crystal	symmetry	case	measured	theory	remark	result
Cu2CdSnS2Se2	No. 42	-	-	DFT (r2SCAN)	-	cell length a 8.076 Å; unit-cell edge length b 8.079 Å; unit-cell parameter c 11.19 Å
InB3P2As2	No. 38	-	-	DFT (r2SCAN)	-	N(E) within ~0.4 eV of EF 0.036 states/eV per atom
Ti2In3	No. 83	-	-	mBEEF	doubtful: it includes the strain energy of another functional's geometry	ΔHf -0.22 eV/atom
AgCl (silver monochloride)	No. 136	(1 0 0) surface plane, 7.1 Å film	AgCl (Fm-3m): ionisation energy 7.55 eV (UPS)	DFT (PBEsol)	-	ionization potential (IP) 5.99 eV